Within BEEF-vdW, the (010) surface of TaNbMo2 (space group Cmm2) (4.6 Å film) is found to have a density of states within about 0.2 eV of the Fermi level of 1.231 states/eV per atom.